Calculated properties

CaPd2P2 (space group I4/mmm) was studied in r²SCAN, where its G-modulus equals 51 GPa and its tensile modulus equals 135 GPa.
Within r²SCAN, Ca3La2Ge3O12 (space group Ia-3d) is found to have a G-modulus of 27 GPa and a tensile modulus of 74 GPa.
Within r2SCAN+rVV10, Tl2Hg3S4 (space group C2/c) is found to have a total magnetic moment per atom of 0.00 μB per atom.
Within HSE06 with spin-orbit coupling, alpha-PbO2-type stannic oxide (space group Pbcn) is found to have a signed inversion gap at the HSE06 level (positive if normal, negative if inverted) of 3.12 eV, a SOC-included electronic gap at the HSE06 level of 3.12 eV and a topological gap (HSE06) of 0.00 eV.
hexagonal YGaO3 (space group P63cm) was studied in r2SCAN with independent particles and HSE06's gap, at long wavelengths, where its zero-frequency birefringence at the independent-particle level equals 0.007 and its zero-frequency IPA refractive index n(0) equals 1.91.
Within r2SCAN+rVV10, Mg3ZnS4 (space group Pmn21) is found to have a density of 2.55 g/cm³, an energy above the lowest-energy combination of other phases of 48 meV atom⁻¹ and an E_coh per atom of 3.90 eV per atom.
Within r²SCAN, LaTeI (space group Pnma) is found to have a B_0 of 32 GPa.
The (001) surface of CdAl4As4S (space group Cm) was studied in r²SCAN, where its surface energy σ equals 0.79 J/m^2.